crystal  case  functional  remark  Hf 4f7/2 CLS relative to the substrate component [eV]
amorphous HfO2 surface with OH at an areal density of 6.7 nm⁻²  surface Hf atom (bonded to 6 O, and to I of the adsorbate; 3.1 Å below the adsorbate-free surface's top heavy atom) beside intact adsorbed TiI4, at a coverage of 0.84/nm²  HSE06 ΔSCF on r²SCAN+rVV10 geometries  its lab check passed, but had no case like this; one small patch, and a learned potential made the glass; less sure for a transition metal in a compound  0.39